Simulation summary

With r2SCAN+rVV10, we obtain for AgFeH4 (Cmmm, #65) an electronic density of states near the Fermi level (within about 0.2 eV) of 0.466 states/eV per atom, a spin polarization ratio near the Fermi energy of -78.88 % and a maximum local spin moment of 2.337 μB. Calculations on alpha-SnO (P4/nmm, #129) with AM05+SOC yield an electronic density of states near the Fermi level (within about 0.2 eV) of 0.036 states/eV per atom. Calculations on Al3NPSb (P3m1, #156) with LAK yield an electronic density of states near the Fermi level (within about 0.2 eV) of 0.179 states/eV per atom. Calculations on Ru3Rh (P-6m2, #187) with r²SCAN yield an electronic density of states near the Fermi level (within about 0.2 eV) of 0.829 states/eV per atom, a Fermi-surface average of v_F of 5.573 10⁵ m/s, a Hill-averaged shear modulus G_H of 177.4 GPa, an aggregate Young's modulus Y (VRH) of 449.6 GPa, a stiffness matrix element C11 of 577.9 GPa and a stiffness matrix element C12 of 198.2 GPa. With DFT-LDA, we obtain for WAs2 (P6_222, #180) an electronic density of states near the Fermi level (within about 0.2 eV) of 0.507 states/eV per atom. Calculations on ZrCuSn2 (P4/nmm) with GGA-PBE yield an electronic density of states near the Fermi level (within about 0.2 eV) of 0.501 states/eV per atom. Calculations on Fe5Co3Pt2 (P4/mmm, #123) with GGA-PBE yield an electronic density of states near the Fermi level (within about 0.2 eV) of 0.742 states/eV per atom, a spin polarization ratio near the Fermi energy of -47.82 % and a maximum local spin moment of 2.715 μB. With GGA-PBE, we obtain for NiAs-type MoN (+2% uniaxial strain along [1-100]) an electronic density of states near the Fermi level (within about 0.2 eV) of 0.467 states/eV per atom and a Fermi-surface average of v_F of 6.847 10⁵ m/s. Calculations on PtIr2Al6 (Pmmm, #47) (+1% biaxial strain in the (001) plane, other dimensions held) with GGA-PBEsol yield an electronic density of states near the Fermi level (within about 0.2 eV) of 0.408 states/eV per atom, an E_strained − E_unstrained of 4.191 meV/atom and an average in-plane stress (tensile positive) of 3.781 GPa. Calculations on KNbF3 (Pm-3m, #221) (at 12 GPa) with GGA-PBEsol yield an electronic density of states near the Fermi level (within about 0.2 eV) of 0.982 states/eV per atom. With GGA-PBE, we obtain for CeB6 (Pm-3m, #221) (-0.5% uniaxial strain along [111]) (remark: doubtful) an electronic density of states near the Fermi level (within about 0.2 eV) of 0.750 states/eV per atom and a spin polarization ratio near the Fermi energy of 68.24 %. Calculations on Ir3Te5Se (Cm, #8) (-1.6% biaxial strain in the (010) plane) with LAK yield an electronic density of states near the Fermi level (within about 0.2 eV) of 0.182 states/eV per atom, an E_strained − E_unstrained of 7.402 meV/atom and an average in-plane stress (tensile positive) of -3.077 GPa. With DFT-LDA, we obtain for HfNb3N4 (Pmm2) (-1.5% biaxial strain in the (010) plane) an electronic density of states near the Fermi level (within about 0.2 eV) of 0.360 states/eV per atom. Calculations on Nb3Sn (Pm-3m, #221) (-1.5% biaxial strain in the (111) plane) with rSCAN yield an electronic density of states near the Fermi level (within about 0.2 eV) of 0.924 states/eV per atom and a Fermi-surface average of v_F of 3.116 10⁵ m/s. Calculations on fcc Ca (-1% uniaxial strain along [001]) with GGA-PBEsol yield an electronic density of states near the Fermi level (within about 0.2 eV) of 1.312 states/eV per atom. With GGA-PBE, we obtain for WMo3N4 (P2/m) (+3% uniaxial strain along [010]) an electronic density of states near the Fermi level (within about 0.2 eV) of 0.442 states/eV per atom, an E_strained − E_unstrained of 12.94 meV/atom and a uniaxial stress σ (positive in tension) of 13.64 GPa. Calculations on MnSn2 (I4/mcm, #140) (-2.25% biaxial strain in the (100) plane, other dimensions held) with GGA-PBEsol yield an electronic density of states near the Fermi level (within about 0.2 eV) of 0.555 states/eV per atom, a spin polarization ratio near the Fermi energy of -33.25 %, a maximum local spin moment of 2.044 μB and an average in-plane stress (tensile positive) of -6.456 GPa. In the lab, unstrained MnSn2 (tetragonal, I4/mcm) shows an ordered moment of 2.3 μB (for Mn, neutron diffraction). With PW91, we obtain for PtMgO2 (R-3m, #166) (remark: doubtful) an electronic density of states near the Fermi level (within about 0.2 eV) of 0.832 states/eV per atom and a Fermi-surface average of v_F of 2.408 10⁵ m/s. Calculations on L12 LaPb3 (+2% biaxial strain in the (001) plane, other dimensions held) with GGA-PBEsol yield an electronic density of states near the Fermi level (within about 0.2 eV) of 0.677 states/eV per atom, an E_strained − E_unstrained of 7.934 meV/atom and an average in-plane stress (tensile positive) of 2.161 GPa. With GGA-PBEsol, we obtain for MnFeNi2 (I-4m2) (-0.75% uniaxial strain along [100]) (remark: not the ground state; doubtful: the cells may be in different spin or electronic states, so their differences needn't come from the stated change) an electronic density of states near the Fermi level (within about 0.2 eV) of 0.950 states/eV per atom, a Fermi-surface average of v_F of 2.392 10⁵ m/s, a spin polarization ratio near the Fermi energy of -20.90 %, a maximum local spin moment of 3.026 μB, an E_strained − E_unstrained of 5.653 meV/atom and a uniaxial stress σ (positive in tension) of -1.151 GPa. Calculations on PdNiSi2 (Pmn2_1, #31) with DFT-LDA yield an electronic density of states near the Fermi level (within about 0.2 eV) of 0.243 states/eV per atom. Calculations on Mn3S2Se (I-4m2, #119) (-3.6% biaxial strain in the (001) plane) with GGA-PBE (remark: not the ground state) yield an electronic density of states near the Fermi level (within about 0.2 eV) of 0.380 states/eV per atom, a spin polarization ratio near the Fermi energy of -31.26 %, a maximum local spin moment of 4.333 μB, an E_strained − E_unstrained of 8.927 meV/atom and an average in-plane stress (tensile positive) of -1.591 GPa. Calculations on Zr2CSn MAX phase (-1.5% biaxial strain in the (0001) plane) with RPBE yield an electronic density of states near the Fermi level (within about 0.2 eV) of 0.403 states/eV per atom. With SCAN, we obtain for InC (Fm-3m) an electronic density of states near the Fermi level (within about 0.2 eV) of 0.503 states/eV per atom and a Fermi-surface average of v_F of 8.092 10⁵ m/s.